Sc in place of Al paired with a vacancy of N at the 180° domain wall on (21-30) in wurtzite AlN (an IDB* with a kink every 2½ cells, whose step moves those kinks, charge +1, defect at (0.333, 0.667, 0) and (-0.333, 0.333, 0) of the non-polar parent's cell, one defect per 82 Å² of wall) was studied in PBEsol on r2SCAN+rVV10 geometries (remark: not checked against measurements; uncorrected for its images' field, which can attract the wall), where its overall barrier to wall passage through the defect, lower-barrier direction equals 1.290 eV and its overall activation energy for the domain wall to cross the defect, harder direction equals 1.304 eV.